Simulation summary

[r2SCAN+rVV10] rhodium adatom on copper (100): distance to the closest Cu atom at the energetically most favorable site = 2.40 Å, adatom height at the lowest-energy site, relative to the outermost atom of the clean surface = 1.56 Å, QTAIM (Bader) charge at the minimum-energy site = -0.30 e, adatom spin moment magnitude (Hirshfeld) at the preferred adsorption site = 0.00 Bohr magnetons